First-principles data

Task: estimate the HSE06 hybrid DFT result for nitrogen incorporated in place of oxygen in an amorphous oxide of In, Ga and Zn in the atomic ratio 3:1:1 (on a fourfold-coordinated O site with In neighbors at 2.10, 2.18, 2.23 and 2.40 Å in the defect-free host) (remark: a learned potential made the glass; not checked against measurements, and a related check on crystals missed; a single hole may be bound too weakly; one site in one model).
Answer: E_CBM - E(+/0) 1.18 eV, E_CBM - E(0/−) 1.02 eV, E(+/0) - E_VBM 1.11 eV and E(0/−) - E_VBM 1.27 eV

Q: What does r2SCAN meta-GGA give for an Sb atom inserted into amorphous InGaZnO4 (defect charge +5, ensemble average over cells) (remark: a learned potential made the glass)?
A: The Bader charge on the antimony (Sb) atom before migration is 3.03 e, the total magnetic moment in the initial state of migration is 0 μ_B, the dNN(Sb) in the initial state of migration is 1.94 angstrom and the lattice strain energy of the amorphous network before the migration jump is 9.91 eV.

Task: estimate the LDA on r2SCAN+rVV10 geometries result for Ge in place of Al at the 180° domain wall on (21-30) in wurtzite AlN (an IDB* with a kink every 2½ cells, whose step moves those kinks, charge +1, one defect per 82 Å² of wall) (remark: not checked against measurements; uncorrected for its images' field, which can attract the wall).
Answer: defect–domain-wall binding energy (positive = attractive) 0.009 eV and magnitude of ΔE between the domains on either side of the wall 0.000 eV

Task: estimate the r2SCAN+rVV10 result for SiHMe3 adsorbed on amorphous Si3N4 with 4.3 NH2 and 4.3 NH per nm² (coverage 0.86 per nm², intact) (remark: one small patch, and a learned potential made the glass; the surface is metastable, as it has a lower form; at best metastable, as a reacted form is lower in r2SCAN+rVV10).
Answer: E_def,surf 0.01 eV, deformation energy of the adsorbate 0.01 eV, E_int between the deformed adsorbate and surface -0.48 eV and nonlocal correlation contribution to the adsorption energy (dispersion) -0.31 eV

Q: What does CCSD(T)//ωB97X-D3(BJ) give for the polar dissociation of an isolated RhOBr2 molecule to RhBr2⁺ and O⁻ by electron impact (remark: not checked against measurements; some of this molecule's thresholds have a large triples correction; a ground state's spin is unsure)?
A: The thermodynamic threshold (T = 0 K) is 11.90 eV.

Task: estimate the LAK on r2SCAN geometries result for a Zn atom (bonded to 4 O; 3.92 Å from the defect) at an O vacancy (charge +2; the missing O was bonded to 1 In and 3 Zn; nearest metals In at 2.0 Å, Zn at 2.0 Å, Zn at 2.3 Å, Zn at 3.1 Å and Zn at 3.2 Å) in InGaZnO4 (amorphous, low density, 4.75 g/cm³) (remark: such values missed their lab check; a learned potential made the glass).
Answer: ⁶⁷Zn NQCC (C_Q) 39.6 MHz

Q: What does rev-vdW-DF2 give for dissociation of adsorbed CF into C* and F* on Rh(111) (remark: this method missed its lab check)?
A: The energy barrier for the surface reaction from the adsorbed initial state is 1.49 eV.

Q: What does r2SCAN+rVV10 give for a freestanding rutile-type TiO2 (P42/mnm) nanosheet with (001) faces and a thickness of 10 cation layers (relaxed in-plane lattice parameters, as-cut surface areas, clean surfaces) (remark: not checked against measurements)?
A: The mean cation–O bond length for 2-coordinate O at the surface is 1.86 angstrom and the average q_Bader of surface O bound to 2 cations is -1.13 e.

Q: What does ωB97M-V//PBE0-D3(BJ) give for gaseous V(SiH3)Cl3?
A: The spin multiplicity 2S+1 of the electronic ground state is 2.

Q: What does PBE0-D3(BJ)//ωB97X-D3(BJ) give for the post-reactive complex for MoOF4 + Si(NH2)4 → MoO(NH2)F3 + SiF(NH2)3 (gas phase) (singlet; second reactant: a molecular model of an amino group; surface modeled: silicon nitride) (remark: not checked against measurements)?
A: The enthalpy at 298 K with respect to the infinitely separated reactants is -137.1 kJ mol⁻¹.

Q: What does r2SCAN + Landauer transport give for the bcc Mo(110) / 9 atomic planes of O-terminated monoclinic MoO2(010) / bcc Mo(110) junction (listed from the bottom up, matched at 12:3:12 surface cells, strained by up to 2.8%, each crystal's close-packed rows turned from the last one's by 12° then 12°) (remark: this method missed its lab check on sharp joins of pure metals; an idealized interface; a layer is distorted or partly rebuilt; a lower structure may exist)?
A: The specific resistance for spin-up electrons is 9.78 fΩ m² and the spin-down channel area-specific resistance is 9.41 fΩ m².

Task: estimate the HISS result for an O vacancy near the interface of orthorhombic Hf0.5Zr0.5O2(100) on amorphous SiO2 (1.8 Å into the amorphous SiO2 from interface 1, total charge 0, reaction: Si-Si + H2O → Si-OH + H-Si) (remark: one path at one site in one model; not checked against measurements).
Answer: energy of the reaction-path starting point relative to the neutral site and H2O at infinite separation -0.59 eV, energy of the transition state with respect to the neutral site plus free H2O 1.71 eV and energy of the final state with respect to the neutral site plus free H2O -0.34 eV

Q: What does HSE06//r2SCAN+rVV10 give for a rearranged, initially bare monoclinic HfO2(001) surface at an adsorbed HBr coverage of 5.7 nm⁻² (surface unit cell of 1.05 nm²) (remark: a rebuilt layer, which a real surface needn't reach)?
A: The ΔV_vac relative to the unmodified surface, referenced to the bulk-like potential in the slab interior is 0.03 eV.

Q: What does r2SCAN meta-GGA give for GaAs (F-43m) at a substitutional Cd doping level of 8.1×10²⁰ cm⁻³ (Ga-site dopant fraction x = 3.7%) (neutral dopants in a periodic supercell, undoped r2SCAN lattice parameters, without SOC) (remark: not checked against measurements)?
A: The doping-induced shift of the lowest sublevel of the split valence band edge is -0.519 eV, the Bloch spectral weight of the lowest level of the split VBM is 11 %, the doping-induced shift of the second-lowest sublevel of the split valence band edge is 0.149 eV and the spectral weight carried by the second-lowest component of the split valence band maximum is 88 %.

Task: estimate the LC-ωPBE-D3(BJ)/SMD//B3LYP-D4 result for the aqueous cleavage of the Ge-Ge bond of GeH2F-GeH3 (a cluster model of germanium) by F⁻ (3 further explicit waters, etchant at 1 mol/L, direct path with no adduct) (remark: this method missed its lab check; ωB97M-V's barriers for Ge and SiGe are far above those from measured etch rates).
Answer: ΔG‡(25 °C, largest rise from reactants or any earlier minimum) 145.5 kJ mol⁻¹ and log10 of the Eyring rate constant per bond (s⁻¹) at 25 °C and 1 M etchant -12.7

Q: What does HSE06-D3(BJ)//r2SCAN+rVV10 give for the reaction GeH2(g) → GeH2* (addition to dangling bonds; the Ge atom bridges the two sites) at the two atoms of one dimer (bare Si and bare Si) on clean (001) surface of silicon with 2×1 periodicity (surface cell area 2.36 nm²) (remark: not checked against measurements)?
A: The reaction energy with the separated reactants as the zero of energy, to the product is -3.03 eV.

Q: What does r2SCAN on r2SCAN+rVV10 geometries give for a surface Mo atom (bonded to 2 O and 10 Mo, and to N of the adsorbate; 1.0 Å below the adsorbate-free surface's top heavy atom) beside the adsorbed product of the step SiMe3(NMe2) → SiMe3* + NMe2* on Mo(110)-(2×1)-O (θ = 1/2, 3-fold hollow sites) (coverage 0.89 × 10¹⁴ cm⁻²) (remark: the product may have lower forms)?
A: The Bader charge on Mo in the ground state is 0.83 e and the atoms-in-molecules (AIM) charge on Mo with the core vacancy present and its charge counted is 0.36 e.

Task: estimate the r2SCAN molecular dynamics result for the recoil ejection of Cl from the surface of α-quartz SiO2(0001) with 9.7 geminal silanols per nm², then modified (OH replaced by Cl: 0.7 per nm²) (outermost Cl atom with 1 Cl-Si bond to the surface, recoil along the outward surface normal, 1.44 nm² cell, 0 K) (remark: not checked against measurements).
Answer: estimated outward kinetic energy of the ejected Cl atom after a recoil of 6.31 eV 0.12 eV, estimated outward kinetic energy of the ejected Cl atom after a recoil of 6.657 eV 0.41 eV and estimated outward kinetic energy of the ejected Cl atom after a recoil of 7.39 eV 1.17 eV

Q: What does r2SCAN+rVV10 give for one Ar atom in trigonally bonded (sp²) a-BN (saddle-point configuration at one amorphous cell's bottleneck, nearest atom 2.09 Å from the bottleneck center in the gas-free matrix, minimum penetrant–matrix distance Ar–B 2.32 Å) (remark: the glass is a bond-switching model; bonds of the glass change; counted from a lower form of the glass; one of the path's saddles is unconfirmed, so the barrier may be too low)?
A: The harmonic wavenumber ν̃ of the highest-frequency guest mode in a rigid glass matrix is 370 1/cm and the rigid-host harmonic frequency ω of guest mode 2 (in descending order of frequency) is 220 1/cm.

Q: What does HSE06 ΔSCF on r2SCAN geometries give for an In atom (neighbours O at 2.05, 2.09, 2.09 and 2.11 Å; nearest metal Zn at 3.14 Å; 2.36 Å from the defect) at an O vacancy (charge +2; the missing O was bonded to 2 In and 2 Zn; nearest metals Zn at 2.1 Å, In at 2.4 Å, In at 2.5 Å, Zn at 2.5 Å and In at 3.2 Å) in a-In–Ga–Zn–O with cation ratio In:Ga:Zn = 3:1:2 (remark: not checked against measurements; a learned potential made the glass; without the cell's charged background, about 0.2 eV higher per unit of positive charge)?
A: The indium 3d core-level binding energy minus its mean value in the film without defects is 0.62 eV.

Task: estimate the r2SCAN+rVV10//rev-vdW-DF2 result for the reaction Ta(CH3)3Cl2* + AlCl2* → Ta(CH3)3Cl* + AlCl3* on Al-terminated Al3Ta(110) (remark: the same calculation in rev-vdW-DF2 missed its lab check; an adsorbed state has a lower form, perhaps behind a barrier; the barrier may be too low, as DFT didn't follow the whole path; no saddle, as the path falls straight to the products).
Answer: proposed-path barrier height with the reactants adsorbed far apart as the zero of energy 0.30 eV

Task: estimate the DFT (PBEsol) result for Hf-alloyed CaTiO3 perovskite with 3 Hf on the Ti sublattice per 8 formula units (single SQS, relaxed to zero stress) (remark: not checked against measurements).
Answer: total energy relative to the perovskite end members (0.625 CaTiO3 + 0.375 CaHfO3) 62.9 meV per formula unit

Task: estimate the r2SCAN-D4/SMD//B3LYP-D4 result for the reaction in water in which HO2⁻ retains its O–O bond while cleaving the Al–N bond of an Al(OH)2(H2O)-NHAl(OH)2(H2O) cluster used to model AlN (explicit solvation by 3 further H2O, 1 mol dm⁻³ etchant, mechanism in which the metal first coordinates the new ligand) (remark: this method missed its lab check; the metal has fewer neighbors than in many solids, so may react far more easily than its film; the metal may hold too few waters; ωB97M-V's barriers on metals are below measured ones; forms with a further bridge, which can be much lower, were left out).
Answer: ΔG‡(25 °C, largest rise from reactants or any earlier minimum) 62.3 kJ mol⁻¹ and log10 of the Eyring rate constant per bond (s⁻¹) at 25 °C and 1 M etchant 1.9

Q: What does r2SCAN meta-GGA give for an O atom (bonded to 1 In, 2 Ga and 1 Zn; 2.94 Å from the defect) at interstitial H (charge -1; as H on metal; nearest metals In at 1.9 Å, In at 1.9 Å, Zn at 3.5 Å, Zn at 3.5 Å and In at 3.6 Å) in a-In–Ga–Zn–O with cation ratio In:Ga:Zn = 4:2:3 (remark: such values missed their lab check; a learned potential made the glass; usually not the lowest form at this charge; includes a lasting rearrangement of the glass)?
A: The C_Q(¹⁷O) is -1.64 MHz and the ηQ is 0.78.

Q: What does r2SCAN meta-GGA give for a Fe(i) center in 4H-SiC (global-minimum configuration found for each charge state) (remark: not checked against measurements)?
A: The E(+/0) - E_VBM is 1.11 eV, the d(ET − EV)/dp, +1/0 level is 2 meV/GPa and the pressure derivative of the (+1/0) level depth below the conduction-band minimum is 1 meV/GPa.

Task: estimate the r2SCAN meta-GGA result for a Zn atom (with a share of the trapped electrons; neighbours O at 1.99, 2.00 and 2.01 Å; nearest metal Ga at 2.54 Å; 1.72 Å from the defect) at an O vacancy (charge 0; the missing O was bonded to 1 In, 1 Ga and 1 Zn; nearest metals Ga at 1.5 Å, Zn at 1.7 Å, In at 2.4 Å, Zn at 3.2 Å and In at 3.7 Å) in a-In–Ga–Zn–O with cation ratio In:Ga:Zn = 5:1:6 (remark: not checked against measurements; a learned potential made the glass; with the core hole its sign may differ).
Answer: initial-state Zn 1s core-level shift (CLS) from the mean Zn binding energy in the defect-free film 0.35 eV and initial-state zinc 1s core-electron binding energy minus that of the same atom without the defect 0.66 eV

Task: estimate the DFT-LDA result for wurtzite GaN with Gd on 8.33% of the cation sites ((0001) film at +2% biaxial strain, one quasi-random Ga44Gd4N48 cell) (remark: not checked against measurements).
Answer: ε11^S (static, ⊥ c) 11.04 and ε∥(0) for E ∥ c at fixed strain 12.36

Task: estimate the r2SCAN+rVV10 result for monolayer InSe supported on a monolayer of polar α-phase In2Se3 ((1×1) on (1×1), polar sheet strained to be commensurate, its out-of-plane polarisation away from the InSe stacked on its six-fold coordinated side) (remark: not checked against measurements).
Answer: valence band offset (InSe VBM minus polar-layer VBM) 0.485 eV and valence band edge Ev of InSe referenced to the vacuum level beneath the polar layer -4.832 eV

Task: estimate the harmonic transition-state theory on RPBE//rev-vdW-DF2 result for the reaction Co(acac)* → Co* + acac* on Si-terminated CoSi2(111) (acac: acetylacetonate) (remark: the barrier may be too low, as DFT didn't follow the whole path).
Answer: log10 k_fwd (s⁻¹) at 200 °C 10.4, log10 k_fwd (s⁻¹) at 300 °C 11.0, log10 k_fwd (s⁻¹) at 400 °C 11.5 and log10 of the backward rate constant in site⁻¹ s⁻¹ at 300 °C and unit coverages 8.2

Q: What does ωB97M-V//ωB97X-D3(BJ) give for the gas-phase DEA pathway from InF(NH2) to the fragment anion NH2⁻ and its neutral counterpart InF (remark: not checked against measurements)?
A: The thermodynamic threshold (T = 0 K) is 0.15 eV.

Task: estimate the r2SCAN+rVV10 result for HF adsorbed on TiN(111), with a full layer of O in the places of the next N, and H on one O in three (coverage 1.08 per nm², intact) (remark: an idealized termination).
Answer: smallest H-acceptor separation among adsorbate-donated F-H···O hydrogen bonds 1.54 angstrom and maximum change in F–H bond length upon adsorption 0.050 angstrom

Q: What does r2SCAN on HSE06 geometries give for a nearest-neighbor C(Al)–H(i) pair in α-Al2O3 (space group R-3c) (charge +1, spin 1/2, about C1 symmetry, nucleus: Al with 6 O at 1.82 to 2.22 Å, 3.23 Å from the atom with the most spin) (remark: this charge is never the stable one)?
A: The ²⁷Al nuclear quadrupole coupling constant (NQCC) is 5.32 MHz and the Voronoi spin population of the atom is 0.006 electrons.